Simulation summary

Formula	Space group	Case	Functional	Remark	Result
amorphous In-Ga-Zn oxide (In:Ga:Zn = 1:4:1)	-	Zn atom (bonded to 5 O; 3.22 Å from the defect) at interstitial H (charge -1; as H on metal; nearest metals Ga at 1.5 Å, Ga at 2.6 Å, Ga at 2.6 Å, In at 2.9 Å and Zn at 3.2 Å)	DFT-r2SCAN	such values missed their lab check; a learned potential made the glass; usually not the lowest form at this charge; includes a lasting rearrangement of the glass	⁶⁷Zn C_Q 23.4 MHz; quadrupolar asymmetry 0.08
WSi2	I4/mmm	Bi migration by the vacancy mechanism, on Si's site, paired with a vacancy of Si	PBEsol on r²SCAN geometries	not checked against measurements; may not be converged with the cell's size	impurity–vacancy binding energy (positive if attractive) 1.23 eV
amorphous Ga2O3	-	Ga atom (bonded to 5 O; 3.98 Å from the defect) at interstitial H (charge -1; as H on metal; nearest metals Ga at 1.6 Å, Ga at 1.8 Å, Ga at 3.3 Å, Ga at 3.3 Å and Ga at 3.4 Å)	DFT-r2SCAN	not checked against measurements; a learned potential made the glass; usually not the lowest form at this charge; without the cell's charged background, about 0.2 eV higher per unit of positive charge; with the core hole its sign may differ	ΔE_B(Ga 1s, initial state) with respect to the pristine-film Ga average 0.09 eV; initial-state contribution to the Ga 1s binding energy shift, referenced to the same atom with no defect present 0.00 eV
bixbyite In2O3	Ia-3, no. 206	In-site Mg neighboring In-site Zr, charge 0, on the In site with 6 O at 2.18 Å and the In site with 6 O at 2.13 to 2.23 Å, atom: Mg with 6 O at 2.11 to 2.23 Å, part of the defect	r²SCAN ΔSCF	such values missed their lab check, which had only other elements; the frozen core may make Mg's shifts 10 to 20% too large	Mg 2p core-level shift with respect to Mg_In in the -1 charge state 0.50 eV; initial-state term of ΔE_B(Mg 2p) (reference: Mg on the In site, defect charge -1) 0.49 eV; final-state component of the Mg 2p CLS (vs. Mg_In with q = -1) 0.01 eV
the reaction Ni(CH2CHCH2)2(g) + 12 N2O(g) → Ni(s) + 6 CO2(g) + 5 H2(g) + 12 N2(g)	-	-	ωB97M-V with measured sublimation enthalpies	this method missed its lab check	reaction enthalpy at 298 K -37.55 eV
reaction Ti(CH3CH(CH3)O)3* → TiO(CH3CH(CH3)O)2* + CH3CHCH3* on N/Ti-terminated TiN(100)	-	-	RPBE//rev-vdW-DF2	-	barrier height from the adsorbed reactant to the transition state 1.11 eV
H-terminated Ge(111) (one H per surface Ge atom)	-	etch step (*Ge)2GeF2 + HF(g) + H2O(g) → (*Ge)GeF3 + *GeH + H2O(g) (HF breaking the Ge-Ge back bond, with H2O as the proton's relay; once the site has reacted with 1 HF), 1.25 nm² supercell	RPBE//r²SCAN+rVV10	not checked against measurements	E_coads (both molecules before reaction, negative when bound) -0.44 eV; reaction energy from separated reactants to separated products 0.25 eV; reaction energy from separated reactants to adsorbed products 0.36 eV; desorption energy of the gas-phase product -0.11 eV
monoclinic ZrO2	P21/c	Ti on Zr's site next to Y on Zr's site, charge 0, spin 1/2, about C1 symmetry, nucleus: Ti with 6 O at 1.85 to 2.14 Å, part of the defect, 2.85 Å from the atom with the most spin	PBEsol on HSE06 geometries	transition-metal guests' couplings missed their lab check; a lower, rearranged state exists	⁴⁷Ti isotropic hyperfine coupling constant 0.45 MHz; A_dip(⁴⁷Ti) (A∥ = A_iso + 2A_dip) 0.11 MHz
[Sn(C2H3O2)(OH)4(H2O)]⁻ in aqueous solution	-	octahedral, singlet, ligand bound by 1 carboxyl O; ligand, in any protonation state: acetate	B3LYP-D4/C-PCM with no outer waters	-	max. harmonic vib. freq. 3794 cm⁻¹
diamond (C)	-	substitutional B dopant neighboring a substitutional Sn dopant, ground-state structure at each charge state q	DFT-r2SCAN	the pair may not be bound	(0/-1) level relative to the valence band maximum 2.02 eV; pressure coefficient of the (0/-1) transition level relative to the valence band maximum 5 meV/GPa; pressure coefficient of E_C − ε(0/-1) 0 meV/GPa
reaction Cu(hfac)2(g) + 14 (CH3)2NNH2(g) → Cu(s) + 14 CH3NCH2(g) + 6 HCN(g) + 4 CO(g) + 13 H2(g) + 4 N2(g) + 12 HF(g)	-	hfac: hexafluoroacetylacetonate	optB88-vdW//rev-vdW-DF2	this method missed its lab check, putting depositions too far uphill	reaction energy (electronic) 10.75 eV; ΔG_rxn (200 °C, each gas at 1 bar) -21.78 eV; ΔG_rxn (300 °C, each gas at 1 bar) -27.44 eV; ΔG_rxn (400 °C, each gas at 1 bar) -33.16 eV
ZnEt2 adsorbed on fluorinated α-Al2O3(1-102), with 8.2 terminal F and 8.2 bridging F per nm²	-	coverage 0.82 per nm², reacted: split into ZnC2H5 (on F) and C2H5 (on Al), 1 Zn-C bond opened	HSE06-D3//r²SCAN+rVV10	not checked against measurements; the surface is metastable, as it has a lower form; other products may be lower	ΔE_ads, reactive, from the gas phase (exothermic < 0) -2.53 eV